DFT results

Task: estimate the DFT (PBEsol) result for Hf1 Nb1 O7 Si2 in No. 5.
Answer: density of states within about 0.4 eV of the Fermi level 0.308 states/eV per atom

Task: estimate the optB86b-vdW result for SrPdMnGe2 in F222.
Answer: density of states within about 0.4 eV of the Fermi level 0.574 states/eV per atom, spin polarisation near the Fermi level 6.74 % and largest spin moment on one atom 3.074 μB